First-principles data

[r²SCAN+rVV10] clean Mo(110) surface, P atom (bonded to 4 Mo of the surface) of reacted PH3 (split into P (on Mo) and 3 × H (on Mo)), coverage 0.89 per nm² (remark: other products may be lower): shortest bond length P-Mo (to the surface) = 2.37 Å, longest bond length P-Mo (to the surface) = 2.74 Å, height above the adsorbate-free surface's top heavy atom = 1.7 Å